Formula	Space group	Case	Method	ΔE vs. the undeformed cell [meV per atom]	Uniaxial stress (+ tensile, − compressive) [GPa]
BaCaTi2O6	P4/mmm, #123	+1.6% axial strain in the [110] direction	rigid-ion Morse (force field)	2.401	3.939